Calculated properties

substitutional N on the O site in amorphous In-Zn-O (In:Zn = 1:5), at an O site originally bonded to Zn at 1.90 Å, Zn at 1.91 Å, Zn at 1.92 Å, In at 2.30 Å by HSE06 (remark: a learned potential made the glass; not checked against measurements, and a related check on crystals missed; a single hole may be bound too weakly; one site in one model; may include the glass's own relaxation) => effective electron–electron correlation energy U -0.02 eV
isolated slab with 2 metal-atom layers built from bulk ferroelectric Pca21 HfO2 in the (111) orientation, polar axis c, with 4 H2O taken up on each face and 1 × (H⁺ taken off on the positive face and H⁺ added on the negative face) per 45 Å² cell by PBEsol on r2SCAN+rVV10 geometries (remark: not checked against measurements) => surface energy σ (mean of both faces, relative to the crystal and free H2O at 0 K) -0.39 J/m2, formation energy relative to monoclinic P21/c bulk and gas-phase H2O at 0 K -214.8 meV per cation, parent-crystal ΔE vs. bulk monoclinic (P21/c) 60.0 meV per cation, reaction energy ΔE_rxn for H2O uptake (per cell, bare-film reference, negative if downhill) -9.396 eV
amorphous Al2O3 with 7.2 OH/nm², reaction Mo(CO)6 → Mo(CO)5* + CO at a full inhibitor layer of iodoethane (bound by EtI + H* → C2H5* + HI; 4.5 per nm²), less one molecule per cell,, 1.11 nm² cell, gas at 10 Pa by transition-state theory on r2SCAN+rVV10 (remark: not checked against measurements; an unconfirmed saddle; one patch of a glass that a learned potential made; the slab has a lower form; with estimated vibrations) => activation energy of the reaction from the adsorbed state, from the local Arrhenius slope at 250 °C 1.33 eV, log10 of the pre-exponential factor for the reaction from the adsorbed state in s⁻¹ at 250 °C 12.1, log10(k/s⁻¹) from the adsorbed state at 250 °C -0.7, log10 of the reverse rate constant in s⁻¹ at 250 °C 9.7, log10 of the reaction probability per surface collision at 250 °C -12.5
gaseous SnH3(OiPr), name: trihydrido(isopropoxo)tin by ωB97M-V without VV10//ωB97X-D3(BJ) => permanent dipole moment (PDM) 1.30 D
SmAlO3 (space group Pnma) by r2SCAN+rVV10 (remark: this method missed its lab check; 4f levels left out) => calculated band gap 4.99 eV
reaction Ir(EtCp)* → Ir(cyclo[C(CHCH3)CHCHCHCH])* + H* on Ir(211) by RPBE//rev-vdW-DF2 (remark: this method puts whole depositions too far uphill) => surface reaction energy ΔE, each adsorbate in its own cell -0.71 eV
isolated neutral Co–Zr atom pair, lowest electronic state found, relative to the separate atoms by scalar-relativistic LDA (remark: not checked against measurements) => V(r = 0.25 Å) 10928.9 eV, V(r = 0.3 Å) 7120.2 eV, V(r = 0.35 Å) 4735.7 eV, V(r = 0.4 Å) 3295.5 eV, V(r = 0.45 Å) 2355.9 eV, V(r = 0.5 Å) 1714.9 eV
wurtzite GaN, substitutional arsenic impurity at the nitrogen site (AsN), charge +1, spin 1/2, about C1 symmetry, nucleus: Ga with 3 N at 1.91 to 1.93 Å and 1 As at 2.31 Å, 2.31 Å from the atom with the most spin by PBEsol on HSE06 geometries => e²qQ/h for ⁶⁹Ga 22.4 MHz, atomic spin population (Voronoi partitioning) 0.024 electrons
Cl-adsorbed Ge(100) (θ = 4.7 Cl/nm², clean starting surface: p(2×2), buckled dimers), 1.28 nm² cell by r2SCAN+rVV10 (remark: this method missed its lab check on level shifts) => E_HOMO of the slab's top half (vs. vacuum level) -6.19 eV, conduction band minimum of the slab's upper half relative to vacuum -5.36 eV
reaction SiN(CH3)2* + H* → HN(CH3)2* + Si* on Si-terminated hexagonal MoSi2(10-11) by harmonic transition-state theory on r2SCAN+rVV10//rev-vdW-DF2 (remark: the same calculation in rev-vdW-DF2 missed its lab check on barriers; the saddle is only one stage's, and another may be higher; DFT didn't follow the whole path) => log₁₀(k_1/s⁻¹), forward step, per site with θ = 1 for each adsorbed reactant, T = 200 °C -4.7, log₁₀(k_1/s⁻¹), forward step, per site with θ = 1 for each adsorbed reactant, T = 300 °C -1.6, log₁₀(k_1/s⁻¹), forward step, per site with θ = 1 for each adsorbed reactant, T = 400 °C 0.7, log10 k_b (s⁻¹ per site, unit coverages) at 300 °C 2.9
aqueous [YF3(H2O)4], capped octahedral, singlet by B3LYP-D4/C-PCM with no outer waters => highest ν_harm 3839 cm-1
the gas-phase dissociative ionization e⁻ + TeCl(NHMe) → Te(NHMe)⁺ + Cl + 2 e⁻ by ωB97M-V//ωB97X-D3(BJ) (remark: not checked against measurements; a ground state's spin is unsure; spin-contaminated) => minimum energy thermochemically required for the reaction at 0 K 10.54 eV